DFT results

compound; symmetry; case; theory; remark; result
Ti3NbSi4; Pmmm; -; DFT-LDA; -; V/N 14.2 Å3/atom
chalcopyrite CuTlSe2; -; -0.75% biaxial strain in the (001) plane; PBE+D3(BJ); -; "strain energy Es 0.444 meV/atom; average in-plane stress (tensile positive) -0.371 GPa"
ordered Li2Si0.5Ge0.5O3; Cm; +2.4% uniaxial strain along [001]; rigid-ion Morse (force field); -; "strain energy Es 2.120 meV/atom; uniaxial normal stress (compression negative) 2.716 GPa"
Cs2MnFeS4; Imm2; -1% biaxial strain in the (001) plane; GGA-PBE; not the ground state; "maximum first-shell bond length around iron 2.216 Å; out-of-plane strain normal to (001) 0.231 %"
ZrNb2IrSi4; Pm; -; GGA-PBEsol; -; "lattice parameter a 5.052 Å; unit-cell parameter b 3.830 Å; cell parameter along the c axis 6.311 Å; theoretical density 7.926 g/cm³; mean nearest-neighbour distance 2.515 Å; β (conventional cell) 93.86 °"
HfSn2O6; I4/mmm; -; GGA-PBEsol; -; E_form -2.22 eV/atom
Sc3BSn; Pm-3m; +2% uniaxial strain along [111], other dimensions held; GGA-PBEsol; -; wavenumber of the lowest-lying optical phonon at the Brillouin zone centre (negative if imaginary) 116.1 cm⁻¹
ordered Ge0.125Si0.875; Amm2; -0.5% biaxial strain in the (100) plane; GGA-PBEsol; -; "lattice parameter a 3.882 Å; unit-cell parameter b 7.697 Å; cell parameter along the c axis 10.87 Å; theoretical density 2.753 g/cm³; mean nearest-neighbour distance 2.352 Å; shortest bond length from Si to its first coordination sphere 2.341 Å"